DFT results

[TiF2(H2O)4]²⁺ + F⁻ = [TiF3(H2O)3]⁺ + H2O in aqueous solution was studied in ωB97M-V/SMD//B3LYP-D4 with 12 explicit outer waters plus a DLPNO-CCSD(T) correction found without them (remark: the same calculation in ωB97M-V/SMD missed its lab check; the method's mean absolute error on like measurements is 2.3 log units), where its log10 of the complex formation constant at 25 °C equals 8.4.